Simulation summary

Q: What does r2SCAN give for V_O–H complex near the a-SiO₂/a-InGaZnO₄ interface, model 2 (distance from interface 1 into the amorphous SiO₂: 1.7 Å) (remark: one site in one model; one charge is only metastable; the passivant doesn't stay bonded at the defect; includes a wider rearrangement of the stack; an unsure charge correction; its depth differs with its charge; the same calculation in HSE06 missed its lab check)?
A: The transition level above valence band of amorphous InGaZnO4 (+3/-1) is 1.70 eV.

Task: estimate the HSE06 result for substitutional N on an O site near the amorphous Al₂O₃/amorphous InGaZnO₄ interface (distance from interface 1 into the amorphous InGaZnO₄: 0.2 Å) (remark: one site in one model; the glass itself may hold the carrier; includes a wider rearrangement of the stack; this method missed its lab check).
Answer: transition level above valence band of amorphous InGaZnO4 (+4/+2) 1.83 eV, transition level above valence band of amorphous InGaZnO4 (+2/0) 2.34 eV and transition level above valence band of amorphous InGaZnO4 (+2/-1) 2.29 eV

Q: What does HSE06 give for O_i near the a-HfO₂/a-InGaZnO₄ interface (at a depth of 3.9 Å in amorphous HfO₂ from interface 1, bonded to 3 Hf + 1 O for q = +2 and to 3 Hf for q = -2) (remark: one site in one model; one charge is only metastable; the glass itself may hold the carrier; not converged with the cell's size; this method missed its lab check)?
A: The transition level above valence band of amorphous InGaZnO4 (0/-1) is 2.72 eV, the transition level below conduction band of amorphous InGaZnO4 (0/-1) is -0.10 eV, the transition level above valence band of amorphous HfO2 (0/-1) is 2.36 eV and the transition level below conduction band of amorphous HfO2 (0/-1) is 3.20 eV.